{"compound": "Fe9Sn2Si", "space_group": "Immm", "method": "MACE-MPA-0 (machine-learned potential)", "bulk modulus B_0 [GPa]": 170}
{"compound": "rhombohedral Ca1 Cl6 Ge1 Na2", "space_group": "#146", "method": "PET-OMAD-S (machine-learned potential)", "bulk modulus B_0 [GPa]": 28}
{"compound": "Ca2ZnAs2", "space_group": "Cmc21", "method": "PBEsol", "bulk modulus B_0 [GPa]": 51}
{"compound": "cubic Ba1 La3 Pd1", "space_group": "#221", "method": "PBEsol", "bulk modulus B_0 [GPa]": 35}
{"compound": "LiTaRuPb", "space_group": "F-43m", "method": "PET-OMat-S (machine-learned potential)", "bulk modulus B_0 [GPa]": 147}
{"compound": "rhombohedral Al1 B1 P1 Sb1", "space_group": "#160", "method": "PBEsol", "bulk modulus B_0 [GPa]": 90}
{"compound": "hexagonal B1 Mo2 P1", "space_group": "#194", "method": "PET-OMAD-S (machine-learned potential)", "bulk modulus B_0 [GPa]": 226}
{"compound": "trigonal Ge1 Hf1 O6 Sn1", "space_group": "#149", "method": "revPBE0", "bulk modulus B_0 [GPa]": 211}
{"compound": "Sc3Ni2Hg", "space_group": "P4/mmm", "method": "HSE06", "bulk modulus B_0 [GPa]": 100}
{"compound": "monoclinic As2 Be2 Bi1 Ge2 P1", "space_group": "#5", "method": "PET-OMat-S (machine-learned potential)", "bulk modulus B_0 [GPa]": 62}
{"compound": "cubic O7 Sc2 Zr2", "space_group": "#227", "method": "MACE-MPA-0 (machine-learned potential)", "bulk modulus B_0 [GPa]": 160}
{"compound": "hexagonal As1 Au1 Ca1", "space_group": "#186", "method": "BEEF-vdW", "bulk modulus B_0 [GPa]": 53}